r²SCAN, for the best-conducting or the mean polarisation run on CaBe2Ge2-type PrNi2As2 (remark: above a zero of ε1 at 1.50 eV that is too damped to count) finished: lowest plasmon excitation energy (polarization-averaged or polarized along the best-conducting direction) = 17.06 eV
DFT-r2SCAN run on rhombohedral N3 Sc1 W1 in No. 161 finished: ΔEf = -1.10 eV atom⁻¹
r²SCAN+rVV10 run on rhombohedral Ge1 In1 S1 in No. 166 finished: crystal density = 4.81 g/cm3, E_compound − E_competing phases = 22 meV atom⁻¹, cohesive energy = 3.72 eV atom⁻¹
DFT-r2SCAN run on orthorhombic Cd1 N1 Sc2 in No. 63 finished: ΔEf = -1.21 eV atom⁻¹
DFT-r2SCAN run on Sc3TaRu4 in I4/mmm, (114) surface finished: work function Φ = 4.14 eV
a thermal average over PBEsol's bands (fitted to HSE06's, with spin-orbit coupling) run on rhombohedral P2 Se6 Sn1 in No. 146 finished: valence-band conductivity effective mass based on HSE06 bands = 0.993 m₀
DFT-HSE06 run on tetragonal Ca4 Sb2 Te1 in No. 122 finished: ΔEf = -1.36 eV atom⁻¹
r²SCAN+rVV10 run on orthorhombic In4 S3 in No. 58 finished: crystal density = 5.20 g/cm3, E_compound − E_competing phases = 21 meV atom⁻¹, cohesive energy = 3.42 eV atom⁻¹
r²SCAN+DMFT at 600 K with no U on the anions run on Ti4ZnN2 in P63/mmc, double counting: following, bands: r2scan, kelvin: 600, wavelength: 5000 finished: calculated paramagnetic-state gap in the dynamical mean-field theory calculation of optical properties = 0.0 eV, DMFT-calculated reflectivity R at λ = 5000 nm = 83 %, α_DMFT(λ = 5000 nm) = 24.9 per μm, ratio of DMFT to DFT optical spectral weight up to 0.5 eV = 98 %, solar-weighted absorptance of a smooth, flat surface from dynamical mean-field theory = 44.3 %, DMFT luminous transmittance of a 10 nm thick metallic film = 28 %
r²SCAN, with HSE06's ε∞ run on triclinic Li3 O12 Ta4 in No. 1 finished: static dielectric constant = 42.4
r²SCAN+rVV10 run on monoclinic In1 Te1 Tl1 in No. 14 finished: rigidity modulus = 15 GPa, Young's modulus E = 37 GPa
DFT-r2SCAN run on orthorhombic Ga3 Mg3 Zn2 in No. 47 finished: bulk modulus B = 60 GPa
Boltzmann equation in the hybrid HSE06 run on monoclinic Ag2 Ba2 Te3 in No. 12, temperature: 300 finished: average lattice thermal conductivity at 300 K from the Boltzmann transport equation (HSE06) = 0.51 W/mK, κL along the lowest-κ direction at 300 K (HSE06, BTE) = 0.42 W/mK, ratio of κL along the most conductive direction to that along the least conductive at 300 K (Boltzmann transport, HSE06) = 1.49, average phonon linewidth-to-frequency ratio at 300 K from the Boltzmann transport equation with HSE06 = 7.23 %, proportion of lattice thermal conductivity due to interband phonon tunnelling at 300 K (Boltzmann transport, HSE06) = 27.48 %
r²SCAN, from the optical spectrum run on orthorhombic Ca1 Cu2 In1 in No. 51 finished: free-carrier plasma frequency ωp = 5.41 eV
DFT-r2SCAN run on CaLaAlO4 in I4mm finished: rigidity modulus = 90 GPa, Young's modulus E = 230 GPa
DFT-r2SCAN run on ZnZrNb2O8 in P2, (11-1) surface finished: surface energy σ = 1.05 J m⁻²